Computed values

crystal	space group	system	theory	remark	formation enthalpy [eV per atom]
In3B2As5	R3m	-	SevenNet-l3i5 (machine-learned potential)	-	0.16
MgHg2O3	Pmm2	-	WC	doubtful: it includes the strain energy of another functional's geometry	-1.28
SrYAl2	Amm2	-	PBEsol	-	-0.22
AgPt2Zn2Ga2	R-3m	-	LDA	doubtful: it includes the strain energy of another functional's geometry	-0.40
Pd3PtAg2S6	P-3m1	-	PBEsol	-	-0.32
SrCdZnSi2	I-4m2	-	r2SCAN	-	-0.28
KTlInNbTe4	I222	-	LDA	doubtful: it includes the strain energy of another functional's geometry	-0.33
CdHgSe2	Cm	-	HSE06	-	-0.54
Fe2As2O7	C2/m	-	rev-vdW-DF2	doubtful: it includes the strain energy of another functional's geometry	-1.19
ordered PbS0.25Te0.75	C2/m	-	optB88-vdW	-	-0.53
InB4AsSb4	R3m	-	BEEF-vdW	-	0.34
Hg3Zn3Se4Te2	Cm	-	r2SCAN+D3(BJ)	-	-0.43
Rb2TiBr4I2	C2/m	-	HSE06	-	-1.56
TiReSSe3	P3m1	-	LDA	doubtful: it includes the strain energy of another functional's geometry	-0.66
MnAu2	I4/mmm	-	r2SCAN	-	-0.31
InAgSSe	R-3m	-	PBEsol	-	-0.32
CaAlAs	I4/mmm	-	OFR2	-	-0.66
BeZn4S4Te	R3m	-	PBEsol	-	-0.70
Ba2AlTaO6	P4/mmm	-	vdW-DF-cx	doubtful: it includes the strain energy of another functional's geometry	-3.30
ordered Cs2S0.5Te0.5	R-3m	-	HSE06	-	-1.10
Ba2Cu2HfS5	C2/m	-	PBEsol	-	-1.51
MgPb2S3	Immm	-	LAK	doubtful: it includes the strain energy of another functional's geometry	-0.99
Mg2NiCu	P4/mmm	-	r2SCAN+rVV10	-	-0.05
Pb5S2Se2Te	R3m	-	HSE06	-	-0.55
LiSrTlCl6	P312	-	r2SCAN	-	-1.73
Ca2SiGeO6	Fm-3m	-	MS0	-	-2.67
ZrTi2Pt3Si3	P3m1	-	PET-OMat-S (machine-learned potential)	-	-0.97
MnFeAuC	P2/m	-	PET-OMat-S (machine-learned potential)	-	0.00
Au3CuCl4	I-42m	-	AM05	doubtful: it includes the strain energy of another functional's geometry	0.11
MgZnC2N4	R-3m	1/1 superlattice	PET-OMAD-S (machine-learned potential)	-	-0.38
MgTi2Ir3	P4/mmm	-	SevenNet-l3i5 (machine-learned potential)	-	-0.85
ZrAgZn2	F-43m	-	HSE06	-	-0.14